Calculated properties

According to RPBE on rescaled r²SCAN geometries, orthorhombic nickel monosilicide (NiSi) (space group Pnma) has an E_form of -0.47 eV atom⁻¹. Experimentally, it has a formation enthalpy of -89.6 kJ/mol (298 K).

According to PBE0-D3(BJ)/SMD//B3LYP-D4, the aqueous cleavage of the Si-O bond of Si(OCH3)2(CH=CH2)-OCH3 by acid hydrolysis with H3O⁺ (3 additional explicit water molecules, 1 M etchant, associative mechanism) (remark: this method missed its lab check; the change with temperature is unreliable; probably too high, as the hydronium must stay beside the bond) has a common logarithm of the transition-state theory (TST) rate per bond per second in 1 molar etchant at 80 °C of -1.0 and a common logarithm of the transition-state theory (TST) rate per bond per second in 1 molar etchant at 160 °C of -0.1.

According to r²SCAN+rVV10, ZrCl4 on hydroxylated monoclinic HfO2(-111) with 2.3 terminal and 2.3 bridging OH per nm² (non-dissociative adsorption, θ = 0.76 nm⁻²) (remark: at best metastable, as a reacted form is lower in r2SCAN+rVV10; a bond of the surface opens) has a deformation energy of the surface of 2.44 eV, an adsorbate contribution to the deformation energy of 2.81 eV, an interaction energy of the deformed adsorbate and surface of -8.28 eV, a non-local dispersion part of the adsorption energy of -0.72 eV, a zero-point energy change upon adsorption (ΔZPE) of 0.04 eV and a maximum harmonic frequency of the adsorbate of 392 cm^-1.

According to scalar-relativistic MP2, an isolated pair of neutral Sn and Xe atoms (lowest electronic state found, head-on collision, by centre-of-mass energy) (remark: not checked against measurements) has a turning-point distance for a collision energy of 1 eV of 2.547 Å, a turning-point distance for a collision energy of 3 eV of 2.279 Å, a turning-point distance for a collision energy of 10 eV of 1.947 Å, a turning-point distance for a collision energy of 30 eV of 1.630 Å, a turning-point distance for a collision energy of 100 eV of 1.287 Å and a turning-point distance for a collision energy of 300 eV of 1.014 Å.